DFT results

D019 Ti3Ga (P63/mmc), -1.5% biaxial strain in the (0001) plane by PBEsol -> lattice strain Δd/d0 of the (0001) planes 0.851 %
VAlO3 (R32), +1.5% biaxial strain in the (0001) plane by PBEsol -> lattice strain Δd/d0 of the (0001) planes -1.259 %